Calculated properties

r2SCAN with spin–orbit coupling run on MgHfPd2Bi2 (#122), holes (remark: The undoped crystal's own electrons and holes change the coefficient by 10 μV/K or more up to 10¹⁹ per cm³ at 300 K, up to 10²⁰ at 600 K and up to 10²⁰ at 900 K, and the second set's often at heavier doping and lower temperature too. Those values hang on the overlap, and on giving electrons and holes the same relaxation time. HSE06 gives these bands no gap) finished: Seebeck coefficient (1e+18 cm⁻³ doping, 300 K) = 40 uV/K, Seebeck coefficient (1e+19 cm⁻³ doping, 300 K) = 69 uV/K, Seebeck coefficient (1e+20 cm⁻³ doping, 300 K) = 86 uV/K, Seebeck coefficient (1e+21 cm⁻³ doping, 300 K) = 33 uV/K
r²SCAN run on strontium pyroborate (#14), 600 K finished: frequency below which phonons contribute 50% of κL = 45 1/cm, frequency below which phonons contribute 90% of κL = 138 1/cm
r2SCAN and r2SCAN+rVV10 run on SrIn2P2 (#194) finished: clamped-ion dielectric permittivity ε(∞) = 9.97, ε0 − ε∞ = 5.75, n = 3.16, optical anisotropy Δn = 0.121, normal-incidence reflectivity from ε∞ = 0.269, electronic polarizability αe = 23.3 Å³ per formula unit
r²SCAN run on Y3Ga5SiO14 (#143) (remark: signs depend on the cell's orientation) finished: d11 coefficient = 12.7 pC/N, d14 coefficient = -31.4 pC/N, d15 coefficient = -30.0 pC/N, d22 coefficient = 15.9 pC/N, d31 coefficient = -2.3 pC/N, d33 coefficient = -0.3 pC/N